Computed values

180° domain wall on the (010) plane of Pca2_1 ZrO2, with the tetragonal pattern reversed and the polar layers in register, which is locally Pbca, strained across the polar axis by 0% along a and -3% along b by DFT (PBEsol) (remark: not checked against measurements) => areal energy barrier for the whole domain wall to move by one step, oxygen not leaving its cation tetrahedron 483.9 mJ/m², polarization jump across the domain wall, O kept within its cation tetrahedron 121.6 μC/cm²